Computed values

We ran r²SCAN on polar orthorhombic (Pca21) ZrO2 with Ga on 6.25% of the cation sites and Ta on 6.25% of the cation sites (stress-free, Zr28Ga2Ta2O64 SQS supercell, one configuration) (remark: not checked against measurements) and found that its VRH bulk modulus is 182 GPa and its VRH shear modulus is 95 GPa. When an In atom (neighbours O at 2.13, 2.19, 2.22, 2.22, 2.39 and 2.53 Å; nearest metal Zn at 2.92 Å; 4.74 Å from the defect) at interstitial H (charge 0; as H on metal; nearest metals Zn at 1.7 Å, Ga at 2.0 Å, In at 2.9 Å, In at 3.0 Å and Ga at 3.2 Å) in amorphous In-Ga-Zn oxide (In:Ga:Zn = 2:1:2) is calculated with r²SCAN (remark: a learned potential made the glass; the structure isn't a minimum in HSE06; this method's Ga and In couplings were 30 to 70% too small in two measured radicals; the isotropic part lacks core polarization; this form is never the stable one in HSE06), the ¹¹⁵In hyperfine tensor average (Axx + Ayy + Azz)/3 is -38.1 MHz, the ¹¹⁵In HFCC (smallest-magnitude principal component) is -34.2 MHz, the intermediate-magnitude principal value of the ¹¹⁵In hyperfine tensor is -40.0 MHz and the principal ¹¹⁵In hyperfine coupling constant of greatest magnitude is -40.2 MHz. We ran r²SCAN on an O atom (bonded to 2 Ga and 1 Zn; 3.74 Å from the defect) at interstitial H (charge +1; as a hydroxyl; nearest metals Ga at 2.3 Å, Ga at 2.4 Å, Zn at 2.4 Å, Ga at 2.7 Å and Ga at 2.8 Å) in amorphous ternary oxide containing gallium and zinc in a mole ratio of 5 to 1 (remark: such values missed their lab check; a learned potential made the glass) and found that its C_Q (e²qQ/h) of ¹⁷O is 5.25 MHz and its asymmetry parameter of the nuclear quadrupole interaction is 0.47. When the reaction Si-O + HCl → Si-Cl + H-O of one molecule with one Si-O bond in a-SiO2 (one scissile bond of 1.62 Å selected for a low-lying transition state, with 4 O around the target Si and 2 Si around the leaving O, whose other bond is at 128° to it) is calculated with PBE0-D3(BJ) on r2SCAN+rVV10 geometries (remark: a learned potential made the glass), the calculated Γ-point band gap of the cell before the molecule is introduced is 8.30 eV, the calculated zone-center band gap of the supercell with the intact molecule next to the reaction site is 7.84 eV and the calculated cell bandgap at the Γ point after the reaction is 7.46 eV. When aluminum in place of an titanium atom in amorphous Ti42Si8N50 (arithmetic mean over sites) is calculated with r²SCAN (remark: not checked against measurements; a learned potential made the glass; sites were chosen for an easy hop of the host's atom), the vacancy exchange barrier with a neighboring Ti vacancy is 0.77 eV. We ran r2SCAN+rVV10 on the non-polar Pbcn phase of HfO2 with 9.38% of the cations replaced by Ba and 4.69% of the O sites vacant for charge compensation (stress-free, Hf29Ba3O61 SQS supercell, one configuration) and found that its mean Bader net atomic charge on barium is 1.55 e, its mean Bader net atomic charge on hafnium is 2.71 e and its mean Bader net atomic charge on oxygen is -1.37 e. When the gas-phase reaction SiPh(OMe)3 + H2O → Si(OH)(OMe)3 + C6H6 is calculated with transition-state theory on r2SCAN-D4//PBE0-D3(BJ) (remark: not checked against measurements; the barrier from the reactants' complex may be much higher), the log10 of the pseudo-first-order rate constant in s⁻¹ at 100 Pa of co-reactant and 200 °C is -12.9, the log10 of the pseudo-first-order rate constant in s⁻¹ at 100 Pa of co-reactant and 300 °C is -10.3 and the log10 of the pseudo-first-order rate constant in s⁻¹ at 100 Pa of co-reactant and 400 °C is -8.5. We ran transition-state theory on HSE06-D3(BJ)//r2SCAN+rVV10 on the reaction PH3(g) + Cl* → PH2* + HCl(g) (exchange with a surface group; the two bonds swap partners) at a surface Ge atom next to Ge on Cl-covered Si(001)-2×1 (2.36 nm² cell) (remark: not checked against measurements) and found that its log10(rate/s⁻¹) per free site from the gas at 1 Torr, 400 °C is -1.1, its log10(rate/s⁻¹) per free site from the gas at 1 Torr, 600 °C is -0.3, its log10(rate/s⁻¹) per free site from the gas at 1 Torr, 800 °C is 0.3 and its log10(rate/s⁻¹) per free site from the gas at 1 Torr, 1000 °C is 0.8. We ran PBEsol on Bi_W at the 1/2⟨111⟩ screw dislocation in W (Im-3m) (1/2⟨111⟩ dislocation, line along ⟨111⟩, one defect every 8.2 Å along the dislocation) and found that its Bi nearest-neighbour distance in bulk is 2.8 Å and its q_Löwdin(Bi), bulk is 0.06 e. When the band of the Al-N stretch of NH2 bonded to Al (mixed with the motion of the slab's own bonds; 2 modes per cell) at the reacting site before the step N-H* + Hf(NEtMe)4 → N-Hf(NEtMe)3* + HNEtMe on AlN(10-10), with one NH2 on each top Al and one H on each top N (0.9 nm² cell) is calculated with PBEsol, the avg. bond length (stretching bonds) is 1.843 Å. We ran r²SCAN on an In atom (neighbours O at 2.13, 2.15, 2.16, 2.17, 2.21 and 2.56 Å; nearest metal Ga at 3.03 Å; 4.56 Å from the defect) at an O vacancy (charge +1; the missing O was bonded to 1 In, 1 Ga and 1 Zn; nearest metals Ga at 1.6 Å, In at 2.3 Å, Zn at 2.6 Å, Ga at 3.4 Å and Zn at 3.5 Å) in amorphous In-Ga-Zn oxide (In:Ga:Zn = 2:1:1) (remark: a learned potential made the glass; this form is never the stable one in HSE06) and found that its s contribution to the local spin moment in the PAW sphere is 0.002 electrons, its p component of the local spin magnetization in the PAW sphere is 0.001 electrons and its d-projected spin population within the atomic PAW sphere is 0.000 electrons. When a C atom (in C11H24N3Zr; bonded to 3 H and N; C-N 1.45 Å; one of 2 alike) of reacted ZrCp(NMe2)3 (turned into C11H24N3Zr (with H from the slab, on O)) on dimerized Si(100) (2×1) fully covered by OH/H pairs, one per dimer, with the OH groups in line along one side of the row (adsorption density 0.85 nm⁻²) is calculated with HSE06 ΔSCF on r2SCAN+rVV10 geometries (remark: not checked against measurements; other products may be lower), the C 1s BE shift vs. C bonded to 3 H and N in ZrCp(NMe2)3(g) is -1.60 eV. When HCHO adsorbed on a free monolayer of MoS2 (coverage 0.72 per nm², intact) is calculated with RPBE-D3//r2SCAN+rVV10 (remark: not checked against measurements), the ΔE_ads (negative means binding) is -0.19 eV. We ran HSE06 on interstitial O in a stack of amorphous SiO2 sandwiched between Ru(0001) electrodes, with an excess of 1.1 O per nm² (3.5 Å deep in the electrode from interface 1, areal density 10.5×10¹³ cm⁻²) (remark: one site in one model; run without spin) and found that its Bader effective charge of the O atom (negative = electrons gained) is -1.00 e. We ran PBE0-D3(BJ) on the gas-phase reaction Mo(iPr-amd)3 + NH3 → Mo(NH2)(iPr-amd)2 + HiPr-amd (iPr-amd: N,N'-diisopropylacetamidinato) (remark: not checked against measurements; a ground state's spin is unsure) and found that its reaction enthalpy ΔHr at T = 298 K is 108.3 kJ mol⁻¹ and its ΔS(298 K, 1 bar) for the reaction is 87 J/(mol K). When a (111)-oriented FCC Rh surface with one O atom adsorbed at the same site in every primitive surface cell (minimal surface repeat unit) is calculated with PBEsol + Boltzmann transport (remark: the same calculation in r2SCAN missed its lab check; the layer's order was imposed; the layer has no moiré or disorder to scatter from), the degree of diffuse electron scattering, 1 - p (0 when purely specular) is 0.516 and the resistivity size-effect coefficient per surface, Δρ × t, thick-film limit is 2.70 μΩ cm nm.